DFT results

## amorphous oxide of Ga and Zn in the atomic ratio 1:5, Zn atom (bonded to 4 O at 1.92 to 2.07 Å), pristine, quenched model 6
r²SCAN results
remark: such values missed their lab check; a learned potential made the glass
quadrupole coupling C_Q of ⁶⁷Zn: -17.3 MHz
field-gradient asymmetry η: 0.36

## magnesium-doped Hf0.5Zr0.5O2 in the polar Pca2_1 phase, Mg on 6.25% of cation sites with compensating V_O on 3.12% of O sites, (001) film with εxx = εyy = -2% in the film plane, one Hf15Zr15Mg2O62 SQS supercell, all polar units switched together via the tetragonal phase
LDA results
remark: the same calculation in r2SCAN+rVV10 missed its lab check; real films switch at far lower fields
intrinsic coercive field from the path's steepest slope (forward): 7.3 MV/cm
intrinsic coercive field from the path's steepest slope (backward): 6.5 MV/cm